Compound  Space group  Theory  Remark  Result
trigonal Ge2As2Te5  P-3m1  r2SCAN+rVV10  with spin-orbit coupling  ΔE vs. competing phases 34 meV atom⁻¹
tetragonal AgCu2AsTe4  I-4  r2SCAN+rVV10  -  net spin moment 0.00 Bohr magnetons per atom
Ba3SnN  P4/mmm  r2SCAN  -  density ρ 5.32 g/cm3; ΔE vs. competing phases 63 meV atom⁻¹; energy of cohesion 3.52 eV per atom; DOS at E_F 0.61 per eV per atom
MgZn2S3  Cmc21  DD-r2SCANH with spin-orbit coupling  -  computed band-gap energy 4.59 eV